formula & symmetry & case & functional & remark & result \\
\hline
clean Ru(0001) & - & etch step CHF3(g) → CHF2 (on 2 Ru) + F (on 1 Ru) (CHF3 breaking its C-F bond), 1.01 nm² supercell & RPBE//r2SCAN+rVV10 & not checked against measurements & adsorption energy before reaction (negative if bound) 0.23 eV; reaction energy from the separated reactants to the product 0.31 eV \\
ZnInGaO4 & R3m & Zr on Ga's site, ordered model, charge +1, no free-carrier scattering, 1e20 defects/cm³, 300 K, relaxation-time approximation & PBEsol (partly with r2SCAN force constants) + T-matrix and Boltzmann transport & the same calculation in r2SCAN missed its lab check on dopants that give free carriers; the defect's scattering is probably a little low; the real, disordered material conducts heat much less well & phonon mean-free-path threshold below which 50% of heat conduction occurs 180 nm \\
bare (0001)-oriented β-Si$_3$N$_4$ surface & - & band of the antisymmetric C-H stretch of CH3 bonded to Si (the lower in wavenumber of 2 such; one mode per cell) at the reacting site after the step SiMe3(NMe2) → SiMe3* + NMe2*, 1.5 nm² surface cell & r2SCAN+rVV10 & not checked against measurements; the product may have lower forms & IR intensity per cell with the field normal to the surface 5.0 km/mol \\
amorphous phase of In-Ga-Zn-O with 2:3:1 cation stoichiometry & - & Ga atom (neighbours O at 1.81, 1.85 and 1.92 Å; nearest metal Zn at 3.00 Å; 2.37 Å from the defect) with the most spin in its sphere at an O vacancy holding one H (charge 0; as H on metal; the missing O was bonded to 1 In and 2 Ga; nearest metals Ga at 1.7 Å, In at 2.2 Å, Ga at 2.4 Å, Ga at 3.4 Å and Ga at 3.8 Å) & HSE06 on r2SCAN geometries & a learned potential made the glass; this form is never the stable one in HSE06 & s-projected atomic spin population (PAW sphere) 0.089 electrons; p component of the local spin magnetization in the PAW sphere 0.099 electrons; d component of the site-projected spin magnetisation (PAW sphere) 0.013 electrons \\
adsorbed CH$_3$CH(CH$_2$)CH$_3$ on Al/Cu-terminated θ-CuAl$_2$(101) & - & supercell area of 1.41 nm² & RPBE//rev-vdW-DF2 & not checked against measurements; the surface itself rearranges; at best metastable in rev-vdW-DF2; may be far too high, as forms that rebuild the surface were set aside & adsorbate formation energy averaged over the layer, 6.4 nm⁻², with chemical potentials set by CH$_4$(g) and H$_2$(g) 4.84 eV \\
MgO & Fm$\bar{3}$m & ($\mathrm{B_{Mg}}$ + $\mathrm{Na_{Mg}}$) complex, charge +1, spin 1/2, about C1 symmetry, nucleus: Mg with 6 O at 2.05 to 2.15 Å, 2.15 Å from the atom with the most spin & DD-PBE0 on HSE06 geometries & the isotropic part lacks core polarization & A$_{iso}$(²⁵Mg) 1.84 MHz; anisotropic ²⁵Mg hyperfine coupling constant b (A∥ = a + 2b) -0.28 MHz \\
transition structure of the aqueous acid hydrolysis (H$_3$O⁺) of Ge-Si in the GeH(SiH$_3$)$_2$-SiH$_3$ model cluster of SiGe & - & 3 further explicit waters, etchant at 1 mol/L, direct path with no adduct; at this point: Ge-O forms, Ge-Si breaks and 2 H transfers & ωB97M-V/SMD//B3LYP-D4 & - & Wiberg index of the scissile Ge–Si bond to the leaving group 0.48; partial charge on the central Ge from IAO population analysis 0.13 e; partial charge on the leaving silicon from intrinsic atomic orbital analysis 0.43 e; bond order (Wiberg) of the nascent Ge–O bond 0.13 \\
amorphous phase of In-Ga-Zn-O with 1:2:1 cation stoichiometry & - & O atom (bonded to 1 In, 1 Ga and 1 Zn; 3.17 Å from the defect) at an O vacancy (charge +2; the missing O was bonded to 2 Ga and 1 Zn; nearest metals Zn at 2.1 Å, Ga at 2.3 Å, Ga at 2.9 Å, Ga at 3.0 Å and Zn at 3.7 Å) & HSE06 on r2SCAN geometries & such values missed their lab check; a learned potential made the glass; the sign means little, as η is near 1 & ¹⁷O quadrupolar coupling constant C_Q -5.31 MHz \\
TiSi & Pnma & point defect $\mathrm{Mo_{Ti}}$ & r2SCAN & not checked against measurements & solution energy of Mo relative to bulk Mo and bulk Ti 1.06 eV \\
3/4-ML Cl-covered GaN(0001) (ML = one Cl per top Ga) & - & reaction Ga* + Cl* + H(Me2amd)(g) → Ga(Me2amd)* + HCl(g) (Me2amd = N,N'-dimethylacetamidinate) at a top Ga atom (originally bonded to 3 N and 2 Cl), 1.05 nm² supercell & r2SCAN+rVV10 & not checked against measurements; the polar slab has an unscreened field & ligand uptake energy (negative = exothermic) 0.21 eV \\
amorphous phase of In-Ga-Zn-O with 4:1:1 cation stoichiometry & - & Ga atom (neighbours O at 1.81, 1.85 and 1.87 Å; nearest metal Zn at 2.67 Å; 1.96 Å from the defect) with the most spin in its sphere at an O vacancy (charge +1; the missing O was bonded to 2 In, 1 Ga and 1 Zn; nearest metals Zn at 1.9 Å, Ga at 2.0 Å, In at 2.5 Å, In at 2.7 Å and Ga at 3.2 Å) & HSE06 on r2SCAN geometries & a learned potential made the glass; the structure isn't a minimum in HSE06; this form is never the stable one in HSE06 & s-projected atomic spin population (PAW sphere) 0.066 electrons; p component of the local spin magnetization in the PAW sphere 0.108 electrons; d component of the site-projected spin magnetisation (PAW sphere) 0.010 electrons \\
Ag atom dissolved interstitially in amorphous Si$_4$O$_5$N$_2$ & - & average of the lowest-energy sites of the cells & r2SCAN & not checked against measurements; a learned potential made the glass; charge or spin leaves the guest in some cells; inside a band & double donor level (2+/+) above E$_v$ -0.68 eV \\
gas-phase dissociation MgPhCl⁺ (rearranged) → MgCl + Ph⁺ & - & - & ωB97M-V//ωB97X-D3(BJ) & not checked against measurements & dissociation energy D_0 2.95 eV \\
amorphous In-Ga-Zn oxide (In:Ga:Zn = 1:4:1) & - & Zn atom (bonded to 4 O; 2.21 Å from the defect) at an O vacancy holding one H (charge +1; as H on metal; the missing O was bonded to 1 In, 1 Ga and 1 Zn; nearest metals Ga at 1.9 Å, In at 2.1 Å, Zn at 2.2 Å, Ga at 3.5 Å and Zn at 3.6 Å) & r2SCAN & not checked against measurements; a learned potential made the glass; without the cell's charged background, about 0.2 eV higher per unit of positive charge; with the core hole its sign may differ & initial-state Zn 1s core-level binding energy shift relative to the Zn average in the defect-free film 0.12 eV; Zn 1s BE shift (initial state only, same atom, defective minus pristine) 0.64 eV \\
antipolar orthorhombic (Pbca) Hf0.5Zr0.5O2 with Lu on 6.25% of the cation sites and compensating vacancies on 1.56% of the O sites & - & clamped to the polar phase's (001) plane at 0% biaxial strain, in its own lowest orientation, one quasi-random Hf15Zr15Lu2O63 cell & r2SCAN+rVV10 & - & mean q$_B$(Lu) 2.21 e; mean q$_B$(Hf) 2.73 e; mean q$_B$(Zr) 2.69 e; mean q$_B$(O) -1.36 e \\
Zr diffusion along the coincidence interface of Cu(001) with TiN(001) & - & matched at 13:9 surface cells, rotated by 33.7°, TiN strained by 1.5% and 1.5% & PBEsol & the same calculation in r2SCAN missed its lab check; an idealized interface & energy penalty for substitutional occupancy by Zr relative to its most stable state there 0.01 eV; relative energy of the substitutional Zr–vacancy pair on Cu sites, referenced to the most stable Zr state there 0.00 eV; ΔE$_{int}$ for Zr (interstitial or interstitialcy, relative to the most stable Zr state there) 0.20 eV \\